Computed values

ωB97X-D3(BJ) run on gas-phase ligand exchange NiH(tmeda)Cl + SiH4 → NiH2(tmeda) + SiH3Cl, tmeda: tetramethylethylenediamine finished: d(Si–H) of the reacting bond in the second reactant = 1.48 angstrom, Mayer bond order of the second reactant's reacting silicon–hydrogen bond = 0.96, Hirshfeld charge on Si in the second reactant = 0.29 e
r2SCAN run on amorphous indium-zinc oxide (1:2 In:Zn), O atom (bonded to 1 In and 3 Zn at 1.98 to 2.15 Å), defect-free quenched configuration #4 (remark: such values missed their lab check; a learned potential made the glass) finished: ¹⁷O QCC (C_Q) = -1.81 MHz, quadrupolar asymmetry parameter ηQ = 0.09
optB88-vdW//rev-vdW-DF2 run on HfNBr3 adsorbed on Hf/N-terminated HfN(100) (remark: the same calculation in rev-vdW-DF2 missed its lab check) finished: formation energy taking Hf(s), HBr(g), NH₃(g) and H₂(g) as the reference states = -8.97 eV
optB88-vdW//rev-vdW-DF2 run on ZrI₃ on Al-terminated D0₂₃-ZrAl₃(110) (remark: the same calculation in rev-vdW-DF2 missed its lab check) finished: adsorbate binding energy (negative = attractive) = -3.38 eV, ΔEf (vs. Zr(s), HI(g), H₂(g)) = -5.96 eV
r2SCAN+rVV10 run on a shorted capacitor of wurtzite AlN (0001) between Al(111) electrodes, 12 cation planes thick, fcc Al strained to fit the film, abrupt single-domain model (remark: not checked against measurements) finished: minimum principal strain of the electrode matched to the film (tensile positive) = -2.9 %, higher principal misfit strain in the electrode fitted to the film (+ tensile, − compressive) = -2.9 %
HSE06-D3(BJ)//r2SCAN+rVV10 with a CCSD(T) cluster correction run on Si(111), with one H on each top Si atom, etch step (*Si)3Si(CH3) + HF(g) → (*Si)2SiF(CH3) + *SiH (HF breaking the Si-Si back bond), 1.15 nm² cell (remark: not checked against measurements) finished: binding energy of the reactant to the surface (negative if bound) = -0.11 eV, reaction energy ΔEr (product relative to isolated reactants) = -0.09 eV
BEEF-vdW on rev-vdW-DF2 geometries run on clean Mo(110), ordered monolayer of the phosphonic acid C11H26NO3P (R-PO(OH)2 → RPO3H* + ½ H2, R = 11-aminoundecyl), 4.09 molecules per square nanometre, with 2 in the computational cell (remark: not checked against measurements) finished: ΔE_rxn per molecule (vs uncoated surface + gas, negative if favourable) = -3.08 eV, work function of the surface without the monolayer = 4.80 eV
r2SCAN+rVV10//rev-vdW-DF2 run on CHCHCHCHCH(ads) → CHCHCHCH(ads) + CH(ads) on Ni₂Al₃(10-11) with Al termination (remark: not checked against measurements) finished: reaction energy relative to isolated adsorbed species, without coadsorbate interactions = -0.75 eV
DLPNO-CCSD(T)/CBS//B3LYP-D4 plus ωB97M-V/SMD solvation run on aqueous cleavage of the Ga-N bond of [Ga(OH)3-NH2]⁻ (a cluster model of GaN in an alkali) by F⁻, 3 added explicit waters, c(etchant) = 1 mol/L, via initial addition of the new group to the metal (remark: this method missed its lab check; continuum solvation is poor at so high a charge; the metal has fewer neighbors than in many solids, so may react far more easily than its film; the metal may hold too few waters; ωB97M-V's barriers on metals are below measured ones) finished: effective activation Gibbs energy at 25 °C (maximum rise above the lowest preceding minimum, reactants included) = 65.3 kJ mol⁻¹, log10 of the per-bond transition state theory rate in s⁻¹ at 25 °C in 1 M etchant = 1.3
r2SCAN run on near-interface Si vacancy, SiO₂ on relaxed (001) Si₀.₇₅Ge₀.₂₅, 1.2 Å into the Si0.75Ge0.25 from interface 1, at a site bonded to 1 Ge + 1 O + 2 Si, Fermi level at the VBM of Si0.75Ge0.25, against Si (remark: one site in one model; includes a wider rearrangement of the stack; its rebonding leaves an atom further out short of a bond; not converged with the cell's size; not checked against measurements) finished: defect formation energy in charge state -1 = 3.20 eV, defect formation energy in charge state -2 = 3.96 eV
r2SCAN ΔSCF on r2SCAN+rVV10 geometries run on α-cristobalite SiO₂(101) surface with 4.9 F atoms per nm², C atom (in C2H6N; bonded to 3 H and N; one of 2 alike) of reacted ZrCp(NMe2)3 (split into C9H17FN2Zr (with F from the slab, with no bond to the surface) and C2H6N (on Si)), at a coverage of 0.61/nm² (remark: its lab check passed, but had no case like this; other products may be lower) finished: C 1s binding energy (referenced to the vacuum level of the adsorbate-free surface, calibrated to one measured line) = 291.24 eV
harmonic transition-state theory on r2SCAN+rVV10//rev-vdW-DF2 run on CH₃CH(CH₂)CH₃ ligand loss, Al(CH₃CH(CH₂)CH₃)2(C5H5)(ads) → Al(CH₃CH(CH₂)CH₃)(C5H5)(ads) + CH₃CH(CH₂)CH₃(ads), on the Al-terminated RuAl(100) surface (remark: the same calculation in rev-vdW-DF2 missed its lab check on barriers; an adsorbate's ring lies on the surface, and has nearly left its metal) finished: log10 of the forward rate constant in s⁻¹ at 200 °C = 4.0, log10 of the forward rate constant in s⁻¹ at 300 °C = 5.6, log10 of the forward rate constant in s⁻¹ at 400 °C = 6.6
HSE06 run on alpha-Al₂O₃, complex of F incorporated on the O sublattice and the O vacancy, spin state with total moment 0 μB for defect charge +1 and 1 μB for defect charge 0, metastable form of the defect at charge +1 (remark: such values missed their lab check) finished: reorganization energy in charge state +1, from the optimized geometry of charge state 0 = 1.69 eV, Huang–Rhys factor S for relaxation in charge state +1 from the geometry of charge state 0 = 38, effective vibrational energy ħΩ of the charge +1 state along the +1/0 configuration coordinate = 38 meV, reorganization energy in charge state 0, from the optimized geometry of charge state +1 = 1.70 eV, Huang–Rhys factor S for relaxation in charge state 0 from the geometry of charge state +1 = 35, effective vibrational energy ħΩ of the charge 0 state along the +1/0 configuration coordinate = 42 meV
PBEsol run on amorphous InGaZnO4 with 6.9 OH per nm², band of the bend of OH bonded to Ga and In (the 3rd highest in wavenumber of 4 such; one mode per cell) at the reacting site before the step O-SiH2(NEt2)* + H2O → O-SiH2(OH)* + HNEt2 (earlier: SiH2(NEt2)2 binds at O-H and loses NEt2 as HNEt2), 1.2 nm² cell (remark: not checked against measurements; one small patch, and a learned potential made the glass) finished: surface-normal component of the infrared intensity per cell = 3.1 km/mol
r2SCAN run on TiTaN₂ (I4₁/amd), diffusion of interstitial Au, ordered alloy (remark: not checked against measurements) finished: migration energy along [100] = 2.08 eV, 3D migration barrier = 2.20 eV, solution energy at the highest saddle point, relative to bulk Au = 12.39 eV, E_int − E_min, with E_int for the true interstitial and E_min for the lowest-energy form, on a host site = 1.30 eV, activation energy for migration as a true interstitial, with no stop on a host atom's site = 0.78 eV
PBEsol run on p(2×2)-O on Ru(0001) at a quarter monolayer in hcp hollows, band of the torsion of CH3 bonded to N (mixed with the symmetric Ru-N stretch of N bonded to two C and two Ru; motion of the slab's own bonds; one mode per cell) at the reacting site after the step SiMe3(NMe2) → SiMe3* + NMe2*, supercell cross-section 1.0 nm² (remark: not checked against measurements; the product may have lower forms) finished: surface-normal component of the infrared intensity per cell = 0.6 km/mol